Simulation summary

Crystal  Symmetry  System  Method  Result
Pb2HfRuO6  I4/m  +2.4% biaxial strain in the (110) plane, other dimensions held  PBEsol  mean nearest-neighbor separation 2.138 angstrom; minimum distance from Hf to its nearest neighbors 2.055 angstrom; largest Hf–ligand distance in the first coordination shell 2.107 angstrom
fully lithiated graphite (LiC6)  -  (0001) in-plane biaxial strain of +3%, no out-of-plane cell relaxation  PBEsol  mean nearest-neighbor separation 1.602 angstrom; minimum distance from Li to its nearest neighbors 2.353 angstrom; largest Li–ligand distance in the first coordination shell 2.353 angstrom
corundum vanadium(III) oxide  -  (0001) in-plane biaxial strain of +1.5%, no out-of-plane cell relaxation  PBEsol  mean nearest-neighbor separation 1.969 angstrom; minimum distance from O to its nearest neighbors 1.969 angstrom; largest O–ligand distance in the first coordination shell 2.031 angstrom
CaCuP  P6_3/mmc  (0001) in-plane biaxial strain of +1.5%, no out-of-plane cell relaxation  r2SCAN  mean nearest-neighbor separation 2.592 angstrom; minimum distance from Cu to its nearest neighbors 2.352 angstrom; largest Cu–ligand distance in the first coordination shell 2.352 angstrom
Cd5ZnP2BiAs  Amm2  (001) in-plane biaxial strain of +3%, no out-of-plane cell relaxation  PBEsol  mean nearest-neighbor separation 2.528 angstrom; minimum distance from Cd to its nearest neighbors 2.550 angstrom; largest Cd–ligand distance in the first coordination shell 2.808 angstrom
GaBP2  P3m1  (0001) in-plane biaxial strain of +1.6%, no out-of-plane cell relaxation  PBEsol  mean nearest-neighbor separation 2.091 angstrom; minimum distance from P to its nearest neighbors 1.982 angstrom; largest P–ligand distance in the first coordination shell 2.345 angstrom
Mn4GaAlB4  Cmmm  +2% biaxial strain in the (010) plane, other dimensions held  PBEsol  mean nearest-neighbor separation 2.020 angstrom; minimum distance from Mn to its nearest neighbors 2.152 angstrom; largest Mn–ligand distance in the first coordination shell 2.164 angstrom
15R-silicon carbide  -  (0001) in-plane biaxial strain of +1.5%, no out-of-plane cell relaxation  PBEsol  mean nearest-neighbor separation 1.898 angstrom; minimum distance from Si to its nearest neighbors 1.895 angstrom; largest Si–ligand distance in the first coordination shell 1.911 angstrom